Computed values

formula	space group	case	functional	remark	result
Ru(0001) (clean surface)	-	surface Ru atom (bonded to 9 Ru, and to N of the adsorbate; 0.1 Å above the adsorbate-free surface's top heavy atom) beside reacted SiH2(NMe2)2 (split into C4H13N2Si (on Ru) and H (on Ru)), adsorption density 0.99 nm⁻²	r²SCAN+rVV10	other products may be lower	Ru-Ru bond length (min) 2.61 Å; max. Ru-Ru bond distance 2.78 Å; Ru(surface)-N(adsorbate) bond distance 2.23 Å
quartz (silicon dioxide)	#154	As–B defect pair (As_Si–B_Si), charge +1, spin 1/2, about C1 symmetry, nucleus: B with 4 O at 1.38 to 1.51 Å, part of the defect, 1.49 Å from the atom with the most spin	HSE	HSE06, which gave the structure, may spread the hole too far; in a test radical the isotropic part was over 25% off the all-electron value	isotropic ¹¹B hyperfine coupling constant -20.5 MHz; dipolar hyperfine coupling T of ¹¹B (A∥ = a_iso + 2T) -2.57 MHz
isolated In⁰–Ir⁰ atom pair	-	pair energy minus the sum of the isolated-atom energies, lowest state found	scalar-relativistic r²SCAN	not checked against measurements	E_int at R = 0.4 Å 8293.2 eV; E_int at R = 0.45 Å 5752.0 eV; E_int at R = 0.5 Å 4117.5 eV; E_int at R = 0.6 Å 2261.6 eV; E_int at R = 0.7 Å 1295.9 eV; E_int at R = 0.8 Å 760.2 eV
third transition state of HF attack on the silicon nitride model cluster Si(NH2)F2-NHSiH3 in aqueous solution (Si–N cleavage pathway)	-	3 further explicit waters, etchant at 1 mol/L, associative path; at this point: 3 H transfers	ωB97M-V/SMD//B3LYP-D4	-	Si–N(leaving group) Wiberg bond index 0.59; charge of the central Si in Knizia's intrinsic atomic orbital scheme 1.89 e; leaving N atom charge (IAO) -1.12 e